Computed values

* Mn3InN (Pm-3m), (111) surface: PBEsol surface energy 1.93 J/m²
* Ba3Lu2O6 (Cmce, orthorhombic), (1 5 1) face: r2SCAN surface energy 0.82 J/m²
* CeIr3B2 (P6/mmm), (11-21) surface: r2SCAN surface energy 1.90 J/m²
* Ca6Pd5 (Immm), (123) surface: r2SCAN surface energy 0.75 J/m²